Within DFT-PBEsol, the V$_{\mathrm{Zn}}^{0}$ defect (site 1 of 2) in Cd$_3$Zn$_2$SeTe$_4$ (R3m) (40-atom host supercell) is found to have a theoretical width of the largest electronic gap close to E$_F$ of 0.432 eV and a theoretical E$_{LUMO}$ − E$_{HOMO}$ of 0.000 eV.